Computed values

crystal  space group  functional  remark  computed excitonic binding energy entering the optical bandgap [eV]
Mg2GaSbN4  Pmn21  the Wannier-Mott model (on r²SCAN's masses and permittivity)  by the Wannier-Mott model  0.07
Zn3BeTe4  P-43m  the Wannier-Mott model (on r²SCAN's masses and permittivity)  by the Wannier-Mott model  0.04
ordered In0.75Al0.25N  Cm  the Wannier-Mott model (on r²SCAN's masses and permittivity)  by the Wannier-Mott model  0.02
Zn3Al2Te6  R3  the Wannier-Mott model (on r²SCAN's masses and permittivity)  by the Wannier-Mott model  0.05
K2ZnTe2  P-4m2  the Wannier-Mott model (on r²SCAN's masses and permittivity)  by the Wannier-Mott model  0.07
Zn4BeS5  I-4m2  the Wannier-Mott model (on r²SCAN's masses and permittivity)  by the Wannier-Mott model  0.07
BaB2Se6  Cmce  the Wannier-Mott model (on r²SCAN's masses and permittivity)  by the Wannier-Mott model  0.11
ZnAl2Se2S2  C2  the Wannier-Mott model (on r²SCAN's masses and permittivity)  by the Wannier-Mott model  0.10